{"formula": "NaCdF3", "sg": "R-3, rhombohedral", "xc": "r²SCAN", "V/N [A^3/atom]": 14.8}
{"formula": "PtBeSi3", "sg": "Cm, monoclinic", "xc": "r²SCAN", "V/N [A^3/atom]": 15.6}